Relaxed structures from a DFT study of a free-standing 4.02 nm thick (0001) film of Re (P63/mmc); 18 atomic layers

They can include metastable forms, forms that only their symmetry keeps from distorting, and reference structures, such as a clean host or a free molecule. Many lattices were held, and may come from another functional.

A film (18 Re atoms), relaxed in PBEsol:
18
Lattice="2.7583 0 0 1.3791 2.3887 0 0 0 52.9" pbc="T T F"
Re 2.758 1.592 7.677
Re 1.379 0.796 9.761
Re 2.758 1.592 12.054
Re 1.379 0.796 14.223
Re 2.758 1.592 16.482
Re 1.379 0.796 18.677
Re 2.758 1.592 20.911
Re 1.379 0.796 23.121
Re 2.758 1.592 25.343
Re 1.379 0.796 27.557
Re 2.758 1.592 29.779
Re 1.379 0.796 31.989
Re 2.758 1.592 34.223
Re 1.379 0.796 36.418
Re 2.758 1.592 38.677
Re 1.379 0.796 40.846
Re 2.758 1.592 43.139
Re 1.379 0.796 45.223

A film (18 Re atoms), relaxed in r2SCAN:
18
Lattice="2.7583 0 0 1.3791 2.3887 0 0 0 52.9" pbc="T T F"
Re 2.758 1.592 7.587
Re 1.379 0.796 9.671
Re 2.758 1.592 11.99
Re 1.379 0.796 14.152
Re 2.758 1.592 16.445
Re 1.379 0.796 18.624
Re 2.758 1.592 20.902
Re 1.379 0.796 23.087
Re 2.758 1.592 25.356
Re 1.379 0.796 27.544
Re 2.758 1.592 29.813
Re 1.379 0.796 31.998
Re 2.758 1.592 34.276
Re 1.379 0.796 36.455
Re 2.758 1.592 38.748
Re 1.379 0.796 40.91
Re 2.758 1.592 43.229
Re 1.379 0.796 45.313
